Calculated properties

r²SCAN gives Li6La3Bi3Te4O24 (space group I4132) a shear modulus of 54 GPa and a Young's modulus of 141 GPa.
r²SCAN+rVV10 gives Al₆Sb₄Te₃ (space group Imm2, No. 44) a shear modulus of 24 GPa and a Young's modulus of 61 GPa.
r²SCAN+rVV10 gives BrI₂Li₂Rb (space group P-4m2, No. 115) a shear modulus of 8 GPa and a Young's modulus of 21 GPa.
r²SCAN+rVV10 predicts that Al₅Sb₃Te₃ (space group Pmm2, No. 25) has a shear modulus of 23 GPa and a Young's modulus of 59 GPa.